DFT results

clean W(110), bis(tert-butylimido)bis(dimethylamido)molybdenum adsorbed on a full inhibitor layer of butanethiol (bound by BuSH → C4H9S* + ½ H2; 6.1 per nm²), 1.48 nm² cell, gas at 10 Pa by transition-state theory on optB88-vdW//r2SCAN+rVV10 (remark: not checked against measurements; with estimated vibrations) -> log10 of the equilibrium fractional coverage by the intact molecule, ignoring reactions (250 °C) -8.8
SiOCH model surface of methylated a-SiO₂ (2.8 Si-CH₃/nm², 1.4 OH/nm²), H2 adsorbed on a full inhibitor layer of butyltrihydroxysilane (bound by Si(nBu)(OH)3 → SiC4H11O3* + H*; 2.8 per nm²), 1.45 nm² cell, gas at 10 Pa by transition-state theory on rev-vdW-DF2//r2SCAN+rVV10 (remark: r2SCAN+rVV10 missed its lab check on layers' densities and losses; one patch of a glass that a learned potential made; the slab may have a lower form) -> log10 of the equilibrium fractional coverage by the intact molecule, ignoring reactions (250 °C) -7.2
OH-terminated amorphous HfO₂ (6.7 OH nm⁻²), tetrakis(dimethylamido)hafnium adsorbed on a full inhibitor layer of p-toluidine (bound by toluidine + OH* → C7H8N* + H2O; 4.2 per nm²), 1.19 nm² cell, gas at 10 Pa by transition-state theory on HSE06-D3(BJ)//r2SCAN+rVV10 (remark: not checked against measurements; one patch of a glass that a learned potential made; with estimated vibrations) -> log10 of the equilibrium fractional coverage by the intact molecule, ignoring reactions (250 °C) -9.2
bare Ru(0001), tricarbonyl(trimethylenemethane)ruthenium adsorbed on a full inhibitor layer of imidazole (bound by imidazole → C3H3N2* + ½ H2; 4.4 per nm²), less one molecule per cell,, 1.57 nm² cell, gas at 10 Pa by transition-state theory on r2SCAN+rVV10 (remark: not checked against measurements; with estimated vibrations) -> log10 of the equilibrium fractional coverage by the intact molecule, ignoring reactions (250 °C) -6.6
clean TiN(100), tricarbonyl(trimethylenemethane)ruthenium adsorbed on a full inhibitor layer of trimethoxy(phenyl)silane (bound by SiPh(OMe)3 → SiC8H11O2* + CH3O*; 1.1 per nm²), 1.78 nm² cell, gas at 10 Pa by transition-state theory on optB88-vdW//r2SCAN+rVV10 (remark: not checked against measurements; the adsorbed precursor has a lower state, perhaps behind a barrier; with estimated vibrations) -> log10 of the equilibrium fractional coverage by the intact molecule, ignoring reactions (250 °C) -6.3